Calculated properties

monoclinic P21/c Hf0.5Zr0.5O2 with 12.5% cation-site Nd doping and 3.12% of O sites vacant for charge compensation, zero stress, one Hf14Zr14Nd4O62 special quasirandom structure (SQS) by r2SCAN+rVV10 (remark: not checked against measurements) => mean optical permittivity 4.64
NEt3 adsorbed on hydroxylated anatase TiO2(001), with 4.7 terminal OH per nm², coverage 0.78 per nm², reacted: C6H16N (with H from the surface, unbound) by rev-vdW-DF2//r2SCAN+rVV10 (remark: not checked against measurements; the real surface's reconstruction is left out; other products may be lower) => reactive adsorption energy from the gas (negative if exothermic) -1.34 eV
N2 on unpassivated, bare Co(0001), non-dissociative adsorption, θ = 1.19 nm⁻² by rev-vdW-DF2 (remark: the same calculation in r2SCAN+rVV10 missed its lab check) => adsorption energy (negative if bound) -0.57 eV
gas-phase dissociation GeH2Ph → GeH2 + Ph by B2GP-PLYP-D3(BJ)//ωB97X-D3(BJ) (remark: not checked against measurements) => bond dissociation energy at 0 K 2.75 eV
reaction Ru(C2H5)Cp(CO)2* + O* → Ru(CH3CH)Cp(CO)2* + OH* on Ru(0001) by RPBE//rev-vdW-DF2 (remark: this method puts whole depositions too far uphill) => reaction energy (each species adsorbed separately) 0.30 eV
AlN (wurtzite), Sc content 16.7% of cation sites, (0001)-oriented film at -3% biaxial strain, single Al40Sc8N48 special quasirandom structure by DFT-LDA (remark: the same calculation in r2SCAN+rVV10 missed its lab check) => electromechanical coupling kt² 5.1 %
α-cristobalite SiO2(101) with 4.9 single Si-OH groups per nm², reaction O-SiH(NMe2)2* + O3 → O-Si(NMe2)2(OOOH)* (oxidant's insertion; following O-H* + SiH(NMe2)3 → O-SiH(NMe2)2* + HNMe2; the grafted Si is bonded to one O of the surface), A = 1.63 nm² per surface cell by ωB97M-V//r2SCAN+rVV10 (remark: not checked against measurements; one determinant describes ozone poorly) => activation barrier (from the adsorbed state) 0.41 eV, transition-state energy (relative to the separated reactants) 0.26 eV, reverse barrier 4.31 eV
Ni5Al3 (Cmmm), interstitial Ni, axes labelled so that a is shorter than b by r2SCAN meta-GGA (remark: not checked against measurements) => migration volume (along b) 0.7 Å³, Vineyard attempt frequency (along b) 4.5 THz, magnitude of the saddle's imaginary frequency (along b) 3.0 THz
InP (F-43m), As on In's site at the intrinsic stacking fault on (111), charge 0 by r2SCAN (VASP) => relaxation volume (far from the fault) -0.4 Å³
Cl at the Σ11 (113)[1-10] symmetric tilt grain boundary in fcc Rh, substituting for Rh, 1.19 solute atoms per nm² by r2SCAN + Landauer transport (remark: this method missed its lab check on pure metals' clean boundaries; may not be converged) => specific resistance added to the clean boundary's 0.049 fΩ m², specific resistance 0.243 fΩ m², mean electron reflection probability 36.5 %, Landauer conductance per area 1.500 ×10¹⁵ S/m²
ferroelectric LiTaO3 (R3c), S on O's site by G₀W₀@r2SCAN + r2SCAN relaxation energies (remark: the host's gap is unsure; not converged with the cell's size; not checked against measurements) => transition level above valence band (+4/+2) 2.33 eV, transition level above valence band (+2/0) 2.77 eV
B2 RhZn, orientation-averaged, single crystal, diffuse surface scattering (p = 0) by r2SCAN + a Boltzmann size-effect model (remark: not checked against measurements; its bulk resistivity comes from a calculation that missed its lab check) => thin-film resistivity at 295 K (5 nm thick) 11.1 μΩ cm, thin-film resistivity at 295 K (10 nm thick) 7.97 μΩ cm, thin-film resistivity at 295 K (20 nm thick) 6.23 μΩ cm, thin-film resistivity at 295 K (50 nm thick) 5.12 μΩ cm
a-HfO2 with an OH site density of 6.7 sites/nm², reaction MoCl5 → MoCl4* + Cl* at a full inhibitor layer of acetic acid (bound by AcOH + OH* → C2H3O2* + H2O; 6.7 per nm²), less one molecule per cell,, A = 1.19 nm² per cell by r2SCAN+rVV10 (remark: not checked against measurements; one patch of a glass that a learned potential made; other bonds change too) => reaction energy (from the separated reactants to the adsorbed products) 0.37 eV
ZrO2 in the tetragonal P42/nmc structure with Ca replacing 3.12% of the cations, charge-balanced by vacancies on 1.56% of the O sites, εxx = εyy = +1% referred to the polar phase's (111) plane, this phase's own lowest-energy orientation, one SQS realization, Zr31CaO63 by r2SCAN+rVV10 => mean Born effective charge of Ca 2.53 e, mean Born effective charge of Zr 5.40 e, mean Born effective charge of O -2.70 e
the gas-phase ligand exchange Al(CH3)2Cl + AlI3 → Al(CH3)2I + AlClI2 by collision-limit rate theory on PW6B95-D3(BJ)//ωB97X-D3(BJ) (remark: not checked against measurements; no saddle was found, and the real rate may be far lower) => log10 of an upper bound on the rate constant in cm³ molecule⁻¹ s⁻¹ (100 °C, high-pressure limit) -10.0, log10 of an upper bound on the rate constant in cm³ molecule⁻¹ s⁻¹ (200 °C, high-pressure limit) -9.8, log10 of an upper bound on the rate constant in cm³ molecule⁻¹ s⁻¹ (300 °C, high-pressure limit) -9.7, log10 of an upper bound on the rate constant in cm³ molecule⁻¹ s⁻¹ (400 °C, high-pressure limit) -9.7
tetragonal (P42/nmc) HfO2 with Ba on 6.25% of the cation sites and compensating vacancies on 3.12% of the O sites, stress-free, one quasi-random Hf30Ba2O62 cell by DFT (PBEsol) (remark: not checked against measurements; the tetragonal cell is distorted, and is tetragonal only on average) => mean optical permittivity 5.06
thermal-mode ALD of MoSi2, step 1 MoCl5, step 2 Si2Cl6, step 3 H2, on the Si-terminated tetragonal MoSi2(112) growth surface, doses: 10 Pa for 2 s then 100 Pa for 10 s then 100 Pa for 10 s, with 5 s purges by a mean-field microkinetic model on optB88-vdW//rev-vdW-DF2 (worse than guessing on published processes) (remark: this model missed its lab check; some by-products' volatility is assumed; saturation is unsure, as dense layers rebuild the surface; etching; that may be false, as this functional puts deposition too far uphill; the amount may depend on the film's assumed reach) => net Mo growth per cycle (200 °C) -2.6 atoms/nm², net Si growth per cycle (200 °C) -5.1 atoms/nm², net Mo growth per cycle (300 °C) -5.0 atoms/nm², net Si growth per cycle (300 °C) -10 atoms/nm², net Mo growth per cycle (400 °C) -5.0 atoms/nm², net Si growth per cycle (400 °C) -10 atoms/nm²
gaseous B(NH2)3, name: triaminoborane by ωB97M-V//ωB97X-D3(BJ) => vertical ionization energy 9.11 eV
bare molybdenum(110) versus amorphous SiO2, OH coverage 4.1 nm⁻², initial uptake of tricarbonyl(cycloheptatriene)molybdenum after the inhibitor aniline (100 Pa; a layer with a one-molecule gap in each cell wherever it stays), precursor partial pressure 10 Pa by transition-state theory on optB88-vdW//r2SCAN+rVV10 (no better than guessing on published processes) (remark: r2SCAN+rVV10 missed its lab check on sticking probabilities; first steps on ideal surfaces, not a film's selectivity; one patch of a glass that a learned potential made; the limits are for a further step that takes 1 s or no time; the slab has a lower form; this approach missed its lab check on selectivity; uptake on Mo(110) may be too high; uptake on SiO2 may be too low) => lower limit of log10 of the uptake rate on Mo(110) over that on SiO2 (150 °C) 0.0, lower limit of log10 of the uptake rate on Mo(110) over that on SiO2 (250 °C) 2.8, lower limit of log10 of the uptake rate on Mo(110) over that on SiO2 (350 °C) 3.2, upper limit of log10 of the uptake rate on Mo(110) over that on SiO2 (150 °C) 3.7, upper limit of log10 of the uptake rate on Mo(110) over that on SiO2 (250 °C) 6.5, upper limit of log10 of the uptake rate on Mo(110) over that on SiO2 (350 °C) 8.3
4H-carborundum (P6_3mc), O interstitial defect complexed with an O interstitial defect, 4H polytype, charge +1, spin 1/2, about Cs symmetry, nucleus: C with 4 Si at 1.86 to 1.93 Å, 2.93 Å from the atom with the most spin by HSE06 hybrid DFT (remark: this charge is never the stable one) => principal ¹³C hyperfine value (smallest in size) 10.6 MHz, principal ¹³C hyperfine value (middle in size) 10.8 MHz, principal ¹³C hyperfine value (largest in size) 18.2 MHz, core-polarization part of the isotropic ¹³C hyperfine coupling -1.80 MHz
rhombohedral lithium metaniobate (R3c), Ni on the Li site by DD-RSH-CAM (remark: less sure for a partly filled d or f shell; this method missed its lab check) => transition level above valence band (+3/+2) 1.28 eV, transition level below conduction band (+3/+2) 5.01 eV, transition level above valence band (+2/+1) 1.60 eV, transition level below conduction band (+2/+1) 4.69 eV
reduced-density amorphous InGaZnO4 (ρ = 5.53 g cm⁻³), O atom (bonded to 1 In, 1 Ga and 1 Zn at 1.83 to 2.13 Å), melt-quench model no. 2, without defects by LAK on r2SCAN geometries (remark: such values missed their lab check; a learned potential made the glass) => quadrupole coupling C_Q of ¹⁷O 4.59 MHz
silicon on the Ru sublattice at the Σ3 (111)[1-10] symmetric tilt grain boundary in RuAl with the CsCl structure, areal solute density 6.49 atoms/nm² by PBEsol + Landauer transport (remark: the same calculation in r2SCAN missed its lab check on pure metals' clean boundaries; the functionals differ widely on the added resistance; may not be converged) => specific resistance added to the clean boundary's 0.090 fΩ m², specific resistance 1.59 fΩ m², mean electron reflection probability 68.8 %, Landauer conductance per area 0.4320 ×10¹⁵ S/m²
sp²-bonded amorphous phase of BN, one H2 molecule, transition state at a single cell's bottleneck: centre to nearest atom of the empty glass 1.66 Å, ring composition 7 B and 7 N, shortest guest–glass separation H···N 1.98 Å by r2SCAN+rVV10 (remark: the glass is a bond-switching model; bonds of the glass change; for the intact gas, which may also react with the glass) => harmonic wavenumber of the guest with the glass held still (highest mode) 4350 cm-1, harmonic wavenumber of the guest with the glass held still (2nd highest mode) 1020 cm-1, harmonic wavenumber of the guest with the glass held still (3rd highest mode) 620 cm-1, harmonic wavenumber of the guest with the glass held still (4th highest mode) 550 cm-1, harmonic wavenumber of the guest with the glass held still (5th highest mode) 370 cm-1